DFT results

r²SCAN run on Ta₂HfScC₄ (#10) finished: electrons per atom (filled shells, Sc 3d) = 1.8, electrons per atom (filled shells, Hf 5d) = 2.8, electrons per atom (filled shells, Ta 5d) = 3.6, electrons per atom (filled shells, C 2p) = 3.4, band centre from the Fermi level (filled shells, C 2p) = -3.71 eV
r²SCAN run on Bi₂Pd₈As (#123) finished: electrons per atom (filled shells, Pd 4d) = 9.3, band centre from the Fermi level (filled shells, Pd 4d) = -3.01 eV, electrons per atom (filled shells, Bi 6s) = 1.7, band centre from the Fermi level (filled shells, Bi 6s) = -11.43 eV, electrons per atom (filled shells, Bi 6p) = 3.0, band centre from the Fermi level (filled shells, Bi 6p) = -4.48 eV
r²SCAN run on Co2NiSi2 (P4/mbm) finished: electrons per atom (filled shells, Co 3d) = 8.1, band centre from the Fermi level (filled shells, Co 3d) = -2.21 eV, electrons per atom (filled shells, Ni 3d) = 8.9, band centre from the Fermi level (filled shells, Ni 3d) = -1.69 eV, electrons per atom (filled shells, Si 3p) = 2.9, band centre from the Fermi level (filled shells, Si 3p) = -5.15 eV
r²SCAN+rVV10 run on AcIn₂RbI₆ (#146) finished: electrons per atom (filled shells, Ac 5f) = 0.4, band centre from the valence band top (filled shells, Ac 5f) = -2.01 eV, electrons per atom (filled shells, I 5p) = 5.3, band centre from the valence band top (filled shells, I 5p) = -2.21 eV